{"compound": "monoclinic Ba2BiSbO6", "method": "r2SCAN+D4", "ΔEf [eV atom⁻¹]": -2.29}
{"compound": "Cl4 In1 K2 Rb1", "space_group": "P2/m, No. 10", "method": "PBEsol", "ΔEf [eV atom⁻¹]": -1.69}
{"compound": "Cd3HgZn2Te6", "space_group": "P3m1", "method": "MVS", "electron effective mass m* [m₀]": 0.16}
{"compound": "Cu2 Ga1 Sc1", "space_group": "P4/mmm, No. 123", "method": "HSE12", "Debye characteristic temperature from elastic data [K]": 257.9}
{"compound": "Au1 Ca2 Cu1 P2", "space_group": "P-6m2, No. 187", "system": "+1% (10-10) biaxial strain", "method": "LDA", "DOS within ~0.2 eV of EF [states/eV per atom]": 0.221}
{"compound": "LuInSe2", "space_group": "R3m", "system": "+0.5% biaxial strain in the (0001) plane", "method": "PET-MAD-S 1.6 (machine-learned potential)", "minimum optical phonon frequency ω_min at the Γ point (imaginary modes negative) [cm^-1]": 42.35}
{"compound": "As1 Te1", "space_group": "I4/mmm, No. 139", "method": "RPA@r2SCAN", "remark": "doubtful: it includes the strain energy of another functional's geometry", "ΔEf [eV atom⁻¹]": 0.15}
{"compound": "Mg4 S1 Se3", "space_group": "Pm-3m, No. 221", "system": "+1.6% axial strain along [110] at fixed cross-section", "method": "PBEsol", "E_strain [meV/atom]": 1.905, "tension-positive uniaxial stress [GPa]": 1.972}
{"compound": "Br1 Cl1 O6 Tl2", "space_group": "R3m, No. 160", "method": "PBEsol", "mh* (harmonic average over directions) [m₀]": 1.543, "isotropic shear modulus μ (Hill approximation) [GPa]": 9.84, "VRH Young's modulus [GPa]": 25.14, "elastic stiffness coefficient c11 [GPa]": 43.82, "elastic stiffness coefficient c12 [GPa]": 18.32, "elastic stiffness coefficient c13 [GPa]": 13.02}
{"compound": "In1 Pd1 Sn1", "space_group": "P63mc, No. 186", "method": "PBEsol", "elastic stiffness coefficient c33 [GPa]": 95.43, "elastic stiffness coefficient c44 [GPa]": 30.79, "intraband plasma frequency ωp (isotropic average) [eV]": 6.528, "bare in-plane plasma frequency ωp,ab [eV]": 6.998, "free-carrier plasma energy in the c direction [eV]": 5.467, "direction-averaged resistivity scaling figure of merit (ρ0λ) [10⁻¹⁶ Ω m²]": 11.80}
{"compound": "Cl2 I1 Mg3 N1", "space_group": "Pm, No. 6", "method": "LDA", "calculated band gap Eg [eV]": 2.13}
{"compound": "As1 Be2 Li2 P1", "space_group": "P4mm, No. 99", "method": "r2SCAN", "mh* (harmonic average over directions) [m₀]": 0.331}
{"compound": "Mn5 Ru1", "space_group": "Cmmm, No. 65", "method": "PBEsol", "remark": "doubtful", "mass density [g/cm³]": 9.154, "mean nearest-neighbour (NN) spacing [Å]": 2.496, "length of lattice vector a [Å]": 3.591, "length of lattice vector b [Å]": 10.86, "c-axis length [Å]": 3.496, "mean distance between the ruthenium site and the 12 closest atoms [Å]": 2.532}
{"compound": "Cd1 Hg1 Se1 Te3 Zn2", "space_group": "Cm, No. 8", "system": "under biaxial strain of +2% in the (001) plane, other dimensions fixed", "method": "r2SCAN", "calculated band gap Eg [eV]": 0.64}
{"compound": "Cl4 Cs1 In1 K2", "space_group": "P2/m, No. 10", "method": "r2SCAN+rVV10", "ΔEf [eV atom⁻¹]": -1.93}
{"compound": "In2 N7 Sc3 Y2", "space_group": "R3m, No. 160", "method": "RS-DDH+SOC", "calculated minimum direct energy gap [eV]": 2.141}
{"compound": "Al7 Lu2 Mg1", "space_group": "P-4m2, No. 115", "method": "WC", "remark": "doubtful: it includes the strain energy of another functional's geometry", "ΔEf [eV atom⁻¹]": -0.14}
{"compound": "In4 S1 Se5", "space_group": "Pm, No. 6", "system": "at the lattice parameters of Sc4Se5S", "method": "HSE06", "mean nearest-neighbour (NN) spacing [Å]": 2.630, "mean distance between the indium site and the 6 closest atoms [Å]": 2.740}
{"compound": "Si1 Ti1 Zr1", "space_group": "I4/mmm, No. 139", "method": "r2SCAN", "DOS within ~0.2 eV of EF [states/eV per atom]": 0.904, "intraband plasma frequency ωp (isotropic average) [eV]": 3.971, "bare in-plane plasma frequency ωp,ab [eV]": 4.023, "free-carrier plasma energy in the c direction [eV]": 3.865, "direction-averaged resistivity scaling figure of merit (ρ0λ) [10⁻¹⁶ Ω m²]": 10.95, "(ρλ)_ab [10⁻¹⁶ Ω m²]": 10.68}
{"compound": "Pt3 Ti1", "space_group": "I4/mmm, No. 139", "method": "r2SCAN", "DOS within ~0.2 eV of EF [states/eV per atom]": 0.536, "mean magnitude of the group velocity on the Fermi surface [10⁵ m/s]": 3.789}
{"compound": "HfZrAsP", "space_group": "P63mc", "method": "MS2", "DOS within ~0.2 eV of EF [states/eV per atom]": 0.238}
{"compound": "Cd5 Hg1 S5 Se1", "space_group": "P3m1, No. 156", "method": "PBEsol", "remark": "doubtful: the gap is so narrow that the bands may be inverted", "mh* (harmonic average over directions) [m₀]": 0.164}
{"compound": "Au1 Cs3 I2", "space_group": "I4/mmm, No. 139", "system": "at the lattice parameters of Rb3AuI2", "method": "r2SCAN-L", "calculated minimum direct energy gap [eV]": 2.906}
{"compound": "Ba3 Mg1 O4", "space_group": "Pm-3m, No. 221", "method": "LDA", "bulk elastic modulus [GPa]": 92}
{"compound": "Ge2 In1 O7 Sc1", "space_group": "C2, No. 5", "method": "MACE-MPA-0+D3(BJ) (machine-learned potential)", "ΔEf [eV atom⁻¹]": -2.30}
{"compound": "As1 F3 O4 Sn3", "space_group": "R3, No. 146", "method": "r2SCAN+rVV10", "volume [Å^3/atom]": 17.4}
{"compound": "Cs2 O3 Pb2", "space_group": "R-3m, No. 166", "method": "r2SCAN+rVV10", "volume [Å^3/atom]": 26.4}
{"compound": "Ag2 Cd1 Ge1 S4", "space_group": "I-4, No. 82", "system": "+0.75% (001) biaxial strain", "method": "MACE-MPA-0 (machine-learned potential)", "minimum optical phonon frequency ω_min at the Γ point (imaginary modes negative) [cm^-1]": 33.11}
{"compound": "Lu2 Ni1 Zn1", "space_group": "Amm2, No. 38", "method": "SevenNet-l3i5 (machine-learned potential)", "bulk elastic modulus [GPa]": 67}
{"compound": "Au1 In1 Sb2", "space_group": "Cmmm, No. 65", "method": "PBEsol", "ΔEf [eV atom⁻¹]": -0.06}
{"compound": "O12 W1 Y6", "space_group": "R-3, No. 148", "system": "under uniaxial strain of -1.2% in the [0001] direction", "method": "r2SCAN", "minimum optical phonon frequency ω_min at the Γ point (imaginary modes negative) [cm^-1]": 112.8}
{"compound": "As2 F2 O6 Zr1", "space_group": "P-3m1, No. 164", "system": "at the lattice parameters of ZrP2O6F2", "method": "HSE06+D3", "minimum optical phonon frequency ω_min at the Γ point (imaginary modes negative) [cm^-1]": -114.0}